First-principles data

We ran HSE06 on Sr₂Ba₂NaB₃N₆ (Fmmm) (keeping the NaSr₂Pb₂B₃N₆ lattice) and found that its electron effective mass m* is 0.38 m_e.
When Au₂MgSiS₂Se₂ (C2) is calculated with HSE06 (remark: doubtful: it relaxed to a cell whose proportions differ from the given one's by over 8%), the electron effective mass m* is 0.77 m_e.
When ordered Cs₀.₅Rb₁.₅PBr₅ (Pmm2) is calculated with PBEsol (remark: doubtful), the electron effective mass m* is 0.63 m_e.
When C₇H₄F₂Se (P2₁/m) is calculated with r2SCAN+D3(BJ)-ATM (remark: doubtful), the electron effective mass m* is 1.69 m_e.
We ran r2SCAN+D3(BJ) on Zr4O4TeS3 (I4mm) (remark: doubtful) and found that its electron effective mass m* is 0.43 m_e.
When ZnBi2O4 (C2/m) is calculated with r2SCAN+rVV10 (remark: doubtful: it relaxed to a cell whose proportions differ from the given one's by over 8%), the electron effective mass m* is 0.81 m_e.
When MgSbF₅ (Immm) is calculated with v2-sregTM (remark: doubtful), the electron effective mass m* is 0.84 m_e.
When CoZnKH₆ (P312) is calculated with r2SCAN, the electron effective mass m* is 1.25 m_e.
When CuBS₂ (P2₁) (ε_[001] = +0.75%, uniaxial) is calculated with LDA (remark: doubtful), the electron effective mass m* is 1.01 m_e.
We ran r2SCAN on AlScZn₄O₇ (P6₃/mmc) and found that its electron effective mass m* is 0.32 m_e.
When InAg₂F₅ (Cmcm) (-1% equibiaxial strain in (010)) is calculated with r2SCAN, the electron effective mass m* is 0.51 m_e.
When Sn₂PbZnO₆ (R3) is calculated with revTPSS, the electron effective mass m* is 0.44 m_e.
We ran TASK on HfCa₂O₄ (I4/mmm) (remark: doubtful) and found that its electron effective mass m* is 0.54 m_e.
We ran PBEsol on ordered Ba₀.₅Sr₀.₅HfO₃ (R3m) and found that its electron effective mass m* is 0.47 m_e.
When ZnHg₂Pb₂Te₅ (I4̄m2) (keeping the Cd₂Hg₂ZnTe₅ lattice) is calculated with PBEsol (remark: doubtful), the electron effective mass m* is 0.50 m_e.
When Ca₃GeO₅ (P4̄3m) is calculated with HSE06, the electron effective mass m* is 0.42 m_e.
We ran BEEF-vdW on TiAg₂MgSe₄ (I4̄) (remark: doubtful) and found that its electron effective mass m* is 1.08 m_e.
When ScGa2AlN4 (Pm) (+4.5% shear strain between [100] and [010]) is calculated with GLLB-SC, the electron effective mass m* is 0.29 m_e.
We ran SCAN on Sn₂LaKO₆ (P4/mmm) and found that its electron effective mass m* is 0.23 m_e.
We ran vdW-DF-cx on C6H6S6 (P21/c) and found that its electron effective mass m* is 1.63 m_e.
When C16H10ZnN4O2 (P-1) (at 3 GPa) is calculated with HSE06+D3(BJ) (remark: doubtful), the electron effective mass m* is 5.46 m_e.
When orthorhombic potassium niobate is calculated with vdW-DF2, the electron effective mass m* is 0.57 m_e.
When anticotunnite lithium oxide (-1.5% equibiaxial strain in (100)) is calculated with AM05, the electron effective mass m* is 0.79 m_e.
We ran WC on ordered Sr₀.₅Ca₀.₅Ti₂O₅ (P1) (-2% equibiaxial strain in (100)) and found that its electron effective mass m* is 1.17 m_e.